Simulation summary

We ran DFT-PBE on AlIr2Li5Si2 (R-3m) and found that its net spin moment is 0.00 μ_B/atom.

We ran DFT-r2SCAN on InCu2 (Fd-3m) and found that its net spin moment is 0.00 μ_B/atom.

When WNaO3 (Im-3) is calculated with DFT-r2SCAN, the net spin moment is 0.00 μ_B/atom.

We ran DFT-r2SCAN on TiO2 (titanium(IV) oxide) (Fd-3m) and found that its net spin moment is 0.00 μ_B/atom.

We ran DFT-r2SCAN on SnIrEr (P-62m) (remark: 4f moments left out) and found that its net spin moment is 0.00 μ_B/atom.

We ran r2SCAN+rVV10 on Lu2C2IBr (Cm) and found that its net spin moment is 0.00 μ_B/atom.

We ran DFT-r2SCAN on CuSrAsN (P4/nmm) and found that its net spin moment is 0.00 μ_B/atom.

We ran DFT-r2SCAN on Ir2PdCdO6 (Cmmm) (remark: the magnetic order is undecided) and found that its net spin moment is 0.00 μ_B/atom.

When beta-gallium monoselenide is calculated with vdW-DF-cx, the net spin moment is 0.00 μ_B/atom.

When TlBO3 (R-3c) is calculated with DFT-HSE06, the net spin moment is 0.00 μ_B/atom.

We ran DFT-r2SCAN on In2K (P6/mmm) and found that its net spin moment is 0.00 μ_B/atom.

We ran DFT-r2SCAN on RuHfNaH6 (F-43m) and found that its net spin moment is 0.00 μ_B/atom.

When Cs2GeTeSe2 (C2/m) is calculated with DFT-r2SCAN, the net spin moment is 0.00 μ_B/atom.

When HgBiO2Br (P2_1/m) is calculated with r2SCAN+D4, the net spin moment is 0.00 μ_B/atom.

When BeNiCe (P-62m) is calculated with DFT-PBE, the net spin moment is 0.00 μ_B/atom.

We ran DFT-r2SCAN on ZrLi2Rb2Te4 (P4_2/mcm) and found that its net spin moment is 0.00 μ_B/atom.

When BeHCl (I212121) is calculated with DFT-r2SCAN, the net spin moment is 0.00 μ_B/atom.

We ran r2SCAN+rVV10 on chalcopyrite zinc tin diphosphide and found that its net spin moment is 0.00 μ_B/atom.

We ran r2SCAN+rVV10 on Tl2Pd5Se2 (P4/mmm) and found that its net spin moment is 0.00 μ_B/atom.

We ran DFT-r2SCAN on ScMgB (P-3m1) and found that its net spin moment is 0.00 μ_B/atom.

When NaPt3B (P6/mmm) is calculated with DFT-r2SCAN, the net spin moment is 0.00 μ_B/atom.

We ran DFT-r2SCAN on Ti7Ru4Cu4 (I4/mmm) and found that its net spin moment is 0.00 μ_B/atom.

When Ba3SiO (R-3c) is calculated with DFT-HSE06, the net spin moment is 0.00 μ_B/atom.

When Zr3SiC2 (P6_3/mmc) is calculated with DFT-r2SCAN, the net spin moment is 0.00 μ_B/atom.

When Ba3RbGe4 (Pmm2) is calculated with DFT-r2SCAN, the net spin moment is 0.00 μ_B/atom.

We ran HSE06+D3 on ordered ZrSe1.5S1.5 (Pm) and found that its net spin moment is 0.00 μ_B/atom.

When Rh2Mg4Sr3K (Pm) is calculated with DFT-r2SCAN, the net spin moment is 0.03 μ_B/atom.

When Mg2SrRaSe4 (Cm) is calculated with r2SCAN+rVV10, the net spin moment is 0.00 μ_B/atom.

When BeCuSi (P4/nmm) is calculated with DFT-r2SCAN, the net spin moment is 0.00 μ_B/atom.

When InKSe2 (I-42d) is calculated with r2SCAN+rVV10, the net spin moment is 0.00 μ_B/atom.

We ran DFT-PBEsol on B2 cobalt monoaluminide (Pm-3m) and found that its net spin moment is 0.00 μ_B/atom.

When Ti4Na5K3O12 (P1) is calculated with r2SCAN+rVV10, the net spin moment is 0.00 μ_B/atom.